Calculated properties

We ran HSE06 with spin-orbit coupling where it matters, over all directions on rhombohedral CaGa2Sb2O7 [R32, no. 155] and found that its electron effective mass is 0.90 m_e.
We ran HSE06+D3 on tetragonal Cu2GaBSe4 [I-4, no. 82] and found that its calculated least direct gap is 2.35 eV, its calculated band gap with spin-orbit coupling is 2.29 eV, its density is 5.81 g/cm³ and its energy above competing phases is 9 meV/atom.
We ran a search for surface states (r2SCAN+rVV10) on tetragonal Ag2MgSiS4 [I-42m, no. 121] and found that its calculated reach of empty surface states into the gap is 0.00 eV, its calculated reach of filled surface states into the gap is 0.00 eV and its calculated part of the gap that surface states fill is 0.00 eV.
When the (121) facet of orthorhombic Ti5Ru6Al [Immm, no. 71] is calculated with r²SCAN, the surface energy is 2.99 J/m2.
When the (0001) facet of hexagonal GdCuIn [P-62m, no. 189] is calculated with r²SCAN, the surface energy is 1.32 J/m2.
When arsenopyrite-type FeSbS is calculated with HSE06 with spin-orbit coupling where it matters, at 300 K, the density-of-states mass of the holes in HSE06 is 1.32 mₑ.
When tetragonal Sc4Rh3Cu [P4/mmm, no. 123] is calculated with r²SCAN, the formation energy is -0.87 eV/atom.
When triclinic MnGe2Se4 [P-1, no. 2] is calculated with HSE06, the calculated least direct gap is 1.11 eV.
When full-Heusler Fe2NbGa [Fm-3m, no. 225] is calculated with r²SCAN, the magnetic moment is 0.00 μB/atom.
We ran the study of a defect (r2SCAN+rVV10, against HSE06's band edges) on indium replacing cadmium (In_Cd) in rhombohedral CdAlAsSe [R3m, no. 160] and found that its defect's formation energy in mid-gap, under the growth that favours it is 0.07 eV.
When monoclinic Ba2As2Se5 [P21, no. 4] is calculated with r²SCAN, the magnetic moment is 0.00 μB/atom.
We ran RPBE on the (121) facet of tetragonal FePd4 [I4/m, no. 87] and found that its adsorption energy of N by RPBE is 0.59 eV.